{"compound": "CsRb4I5", "space_group": "Immm", "system": "Se substituting for I (site 1 of 3), 1 in 15", "method": "DSH", "calculated occupied-unoccupied gap [eV]": 3.823, "M_tot per cell [Bohr magnetons]": 1, "max. atomic spin moment ms [Bohr magnetons]": 0.878}
{"compound": "Co3Ni2", "space_group": "R-3m", "system": "(11-20) surface, 7.3 Å film", "method": "PBEsol", "DOS near EF (about ±0.2 eV) [states/eV per atom]": 1.224, "spin polarisation near the Fermi level [%]": -69.31, "max. atomic spin moment ms [Bohr magnetons]": 1.901}
{"compound": "Si2 Ta3", "space_group": "P4/mbm, no. 127", "system": "Ni_Si center, 1-in-12 replacement", "method": "HSE06", "DOS near EF (about ±0.4 eV) [states/eV per atom]": 0.335}
{"compound": "In1 O8 V2 Y1", "space_group": "I4̄m2, no. 119", "method": "HSE06", "volume [Å³/atom]": 13}
{"compound": "BaSr2Ga2Si2", "system": "(010) film, about 12 Å thick (on the ordered crystal's own axes), with La for the outermost Ba", "method": "HSE06", "DOS near EF (about ±0.2 eV) [states/eV per atom]": 0.405}
{"compound": "Cu1 Ga2 Ni3 Zr2", "space_group": "P3m1, no. 156", "system": "(112̄0) surface, 10.2 Å thick film", "method": "r2SCAN+rVV10", "work function φ [eV]": 4.4}
{"compound": "CrAuF6", "space_group": "R-3", "system": "neutral Cr vacancy, 32-atom cell", "method": "r2SCAN", "calculated maximum gap around the Fermi energy [eV]": 0.709, "calculated occupied-unoccupied gap [eV]": 0.000}
{"compound": "Hf3Mn8Al", "space_group": "P3m1", "system": "neutral Hf vacancy (next to 4 Hf and 12 Mn), 36-atom cell", "method": "PBEsol", "remark": "doubtful", "M_tot per cell [Bohr magnetons]": 0.754, "max. atomic spin moment ms [Bohr magnetons]": 0.421}
{"compound": "TiSe", "space_group": "Pnma", "system": "(110) surface, 4.5 Å film", "method": "r2SCAN", "work function φ [eV]": 4.0}
{"compound": "In4PAs3", "space_group": "Pmn21", "system": "neutral As vacancy (site 2 of 3), 32-atom cell", "method": "r2SCAN", "average outward relaxation of the first-neighbor shell around the defect [Å]": -0.299, "largest host-atom relaxation distance [Å]": 0.499}
{"compound": "Cu2 Ni1", "space_group": "P3̄m1, no. 164", "system": "(101̄0) surface, 10.8 Å thick film", "method": "EAM (force field)", "surface energy per unit area [J/m2]": 2.5}
{"compound": "gamma-Ba₄Ta₂O₉", "space_group": "P6₃/m, no. 176", "method": "HSE06", "formation energy from the elements [eV atom⁻¹]": -3.1}
{"compound": "FeSi-type RuSi", "system": "Zn_Si center, 1-in-16 replacement", "method": "r2SCAN", "unit-cell parameter a [Å]": 4.709, "average distance from the dopant site to its 13 nearest neighbors [Å]": 2.717, "volume change per atom [%]": 0.229}
{"compound": "Mo3 Ta5", "space_group": "P4/mmm, no. 123", "system": "(110) surface, 6.8 Å thick film", "method": "r2SCAN", "mean nearest-neighbour distance [Å]": 2.714, "slab thickness d between the centres of the outermost atoms [Å]": 4.490, "minimum distance between any two atoms [Å]": 2.690}
{"compound": "ordered Bi₂Te₀.₅Se₁.₅S", "space_group": "Cm, no. 8", "method": "Hartree-Fock", "remark": "doubtful: it includes the strain energy of another functional's geometry", "Bi₂Te₂S–Bi₂Se₂S mixing energy (C2/m endmembers as reference) [meV atom⁻¹]": 2.322}
{"compound": "Se5 Sn4 Sr1", "space_group": "C2/m, no. 12", "system": "P_Se center (site 2 of 3), 1-in-15 replacement", "method": "HSE06", "calculated occupied-unoccupied gap [eV]": 0.000}